First-principles data

With DFT-r2SCAN, we obtain for tetragonal InTcSc2 (P4/mmm, no. 123) a density of 6.41 g/cm3 and a DOS at E_F of 0.67 per eV per atom. Calculations on orthorhombic Li2GeP2 (Fdd2, no. 43) with DFT-r2SCAN yield a density of 2.69 g/cm3 and an E_coh per atom of 3.26 eV per atom. Calculations on InGa3 (R-3m) with DFT-r2SCAN yield a density of 6.51 g/cm3, a decomposition energy (negative if stable) of 91 meV per atom, an E_coh per atom of 2.64 eV per atom and a DOS at E_F of 0.34 per eV per atom. Calculations on trigonal Be8Sc3P8 (P-3m1, no. 164) with DFT-r2SCAN yield a density of 2.74 g/cm3, a decomposition energy (negative if stable) of 62 meV per atom, an E_coh per atom of 4.38 eV per atom and a DOS at E_F of 0.23 per eV per atom. With r²SCAN+rVV10, we obtain for monoclinic BiKCs2Br6 (P2_1/c, no. 14) a density of 4.17 g/cm3, a decomposition energy (negative if stable) of 16 meV per atom and an E_coh per atom of 2.98 eV per atom. Calculations on Sr3CaPd (Pm-3m) with DFT-r2SCAN yield a density of 3.09 g/cm3, an E_coh per atom of 2.58 eV per atom and a DOS at E_F of 0.645 per eV per atom. Calculations on Mg6Al6Ge4S19 (Pm) with r²SCAN+rVV10 yield a density of 2.72 g/cm3, a decomposition energy (negative if stable) of 57 meV per atom and an E_coh per atom of 4.25 eV per atom. Calculations on trigonal BaB2O3F2 (P31m, no. 157) with DFT-r2SCAN yield a density of 4.67 g/cm3 and an E_coh per atom of 6.28 eV per atom. With DFT-r2SCAN, we obtain for trigonal CeNa2P2 (P-3m1, no. 164) a density of 3.46 g/cm3, a decomposition energy (negative if stable) of 43 meV per atom and an E_coh per atom of 3.54 eV per atom. Calculations on trigonal thallium(I) sulfide (P-3m1, no. 164) with HSE06+D3 yield a density of 8.43 g/cm3 and a decomposition energy (negative if stable) of 18 meV per atom. Measurements on Tl2S (carlinite, R-3) find a density of 8.55 g/cm³ (calculated from X-ray cell). Calculations on orthorhombic TaTlS3 (Pnma, no. 62) with r²SCAN+rVV10 yield a density of 6.96 g/cm3, a decomposition energy (negative if stable) of -36 meV per atom and an E_coh per atom of 4.94 eV per atom. Calculations on trigonal Pr3LiNa2Cl12 (P3, no. 143) with r²SCAN+rVV10 yield a density of 3.59 g/cm3 and a decomposition energy (negative if stable) of 30 meV per atom. Calculations on tetragonal ThSbAs (P4/nmm, no. 129) with r²SCAN+rVV10 yield a density of 8.98 g/cm3, a decomposition energy (negative if stable) of -24 meV per atom, an E_coh per atom of 5.24 eV per atom and a DOS at E_F of 0.26 per eV per atom. With r²SCAN+rVV10, we obtain for tetragonal Au2MgF12 (P-4m2, no. 115) a density of 4.76 g/cm3, a decomposition energy (negative if stable) of 141 meV per atom and an E_coh per atom of 2.81 eV per atom. Calculations on LiSr3TaO6 (R-3c) with DFT-r2SCAN yield a density of 5.85 g/cm3, a decomposition energy (negative if stable) of -19 meV per atom and an E_coh per atom of 5.99 eV per atom. With DFT-r2SCAN, we obtain for monoclinic GaZn4Cu5 (C2/m, no. 12) a density of 8.59 g/cm3, a decomposition energy (negative if stable) of 14 meV per atom, an E_coh per atom of 2.93 eV per atom and a DOS at E_F of 0.22 per eV per atom. Calculations on rutile TiO2 (P42/mnm) with DFT-r2SCAN yield a density of 4.25 g/cm3, a decomposition energy (negative if stable) of 14 meV per atom and an E_coh per atom of 6.76 eV per atom. In experiments on it, the density is 4.2 g/cm³ (rutile, 293 K) and the cohesive energy is 6.5805 eV per atom (rutile, 0 K). Calculations on rhombohedral BeLi2B (R3m, no. 160) with DFT-r2SCAN yield a density of 1.31 g/cm3, an E_coh per atom of 3.11 eV per atom and a DOS at E_F of 0.364 per eV per atom. Calculations on tetragonal Mg2BaSi2 (I4/mmm, no. 139) with DFT-r2SCAN yield a density of 3.37 g/cm3, an E_coh per atom of 3.36 eV per atom and a DOS at E_F of 0.151 per eV per atom. Calculations on orthorhombic potassium trichloride (Pnma, no. 62) with r²SCAN+rVV10 yield a density of 2.29 g/cm3, a decomposition energy (negative if stable) of -34 meV per atom and an E_coh per atom of 2.50 eV per atom. With DFT-r2SCAN, we obtain for Ba2HfTiO6 (Amm2) a density of 7.13 g/cm3, a decomposition energy (negative if stable) of 3 meV per atom and an E_coh per atom of 6.74 eV per atom. With r²SCAN+rVV10, we obtain for monoclinic V3OBr6 (C2/m, no. 12) a density of 4.50 g/cm3, a decomposition energy (negative if stable) of 4 meV per atom and an E_coh per atom of 4.12 eV per atom. With r²SCAN+rVV10, we obtain for rhombohedral ThCa2P2Br2 (R-3m, no. 166) a density of 4.49 g/cm3, a decomposition energy (negative if stable) of 6 meV per atom and an E_coh per atom of 4.89 eV per atom. With DFT-r2SCAN, we obtain for orthorhombic MoTa2H2 (Imm2, no. 44) a density of 13.46 g/cm3, a decomposition energy (negative if stable) of 34 meV per atom and a DOS at E_F of 0.25 per eV per atom.